DFT results

orthorhombic HfSnO4 in #65, neutral tin vacancy, 24-atom cell, from the pure elements
functional: GGA-PBEsol
formation energy: 12.2 eV

orthorhombic NiPdSi in #38
functional: GGA-PBEsol
calculated bandgap energy: 0.0 eV